Calculated properties

When Ta2NbPAs2 (space group Pm) is calculated with r2SCAN, the computed band gap Eg is 0.00 eV.